DFT results

Task: estimate the transition-state theory on rev-vdW-DF2//r2SCAN+rVV10 result for the reaction [C6H4N3]* + Mo(CO)6 → [C6H4N3]Mo(CO)5* + CO at a full inhibitor layer of benzotriazole (bound by benzotriazole + OH* → C6H4N3* + H2O; 2.1 per nm²), less one molecule per cell, on amorphous SiO2 surface bearing 4.1 OH groups per nm² (supercell area 1.45 nm², p_gas = 10 Pa) (remark: not checked against measurements; from a constrained structure, not a true saddle; one patch of a glass that a learned potential made; the reference layer relaxed to a lower form; the slab has a lower form; with estimated vibrations).
Answer: log k (base 10, k in s⁻¹) for the surface reaction from the adsorbed state at 250 °C -1.1

Task: estimate the transition-state theory on HSE06-D3(BJ)//r2SCAN+rVV10 result for the reaction Hf(NMe2)4 → HfC8H24N4* (in which the surface's N-Si bond parts; Hf(NMe2)4 = tetrakis(dimethylamido)hafnium) on NH2/NH-terminated amorphous Si3N4 (4.3 NH2/nm², 4.3 NH/nm²) (supercell area 1.16 nm², p_gas = 10 Pa) (remark: r2SCAN+rVV10 missed its lab check on sticking probabilities; its edge-sharing tetrahedra may be unusually reactive; one patch of a glass that a learned potential made; the adsorbed molecule has a nearly broken bond; the slab has a lower form; with estimated vibrations).
Answer: log k (base 10, k in s⁻¹) for the surface reaction from the adsorbed state at 250 °C 0.8

Task: estimate the transition-state theory on optB88-vdW//r2SCAN+rVV10 result for the reaction AlMe3 → AlMe2* + Me* (AlMe3 = trimethylaluminium) at a full inhibitor layer of bis(dimethylamino)dimethylsilane (bound by SiMe2(NMe2)2 → SiC4H12N* + C2H6N*; 1.3 per nm²), less one molecule per cell, on bare (110) face of tungsten (supercell area 1.48 nm², p_gas = 10 Pa) (remark: not checked against measurements; from a constrained structure, not a true saddle; with estimated vibrations).
Answer: log k (base 10, k in s⁻¹) for the surface reaction from the adsorbed state at 250 °C 9.9

Task: estimate the transition-state theory on rev-vdW-DF2//r2SCAN+rVV10 result for the reaction O-H* + butanal → O-(butanal·H)* on amorphous Al2O3 with 7.2 OH per nm² (1.11 nm² cell, gas at 10 Pa) (remark: this method missed its lab check on sticking probabilities; includes a surface proton's move; one patch of a glass that a learned potential made; other bonds change too; the slab has a lower form; with estimated vibrations).
Answer: log k (base 10, k in s⁻¹) for the surface reaction from the adsorbed state at 250 °C 3.3

Task: estimate the transition-state theory on rev-vdW-DF2//r2SCAN+rVV10 result for the reaction [C5H5N]* + Ru(chd)(CO)3 → [C5H5N]Ru(chd)(CO)2* + CO (Ru(chd)(CO)3 = tricarbonyl(1,3-cyclohexadiene)ruthenium) at a full inhibitor layer of pyridine (bound by pyridine → pyridine*; 2.5 per nm²) on bare (0001) face of ruthenium (supercell area 1.57 nm², p_gas = 10 Pa) (remark: not checked against measurements; with estimated vibrations).
Answer: log k (base 10, k in s⁻¹) for the surface reaction from the adsorbed state at 250 °C -5.1